Computed values

Compound  Symmetry  Case  Theory  Remark  Result
MnFeGa  I4mm, tetragonal  neutral Ga-site vacancy, 27-atom simulation cell  PBEsol  doubtful  mean density of states in a window of roughly ±0.4 eV centred on EF 0.894 states/eV per atom; spin polarization near the Fermi level 8.73 %; total magnetic moment per cell 0.840 μ_B; largest atomic spin magnetic moment 0.970 μ_B
luzonite Cu3AsS4  -  Rh on the As site, 1 out of 4  HSE06  -  mean density of states in a window of roughly ±0.4 eV centred on EF 0.042 states/eV per atom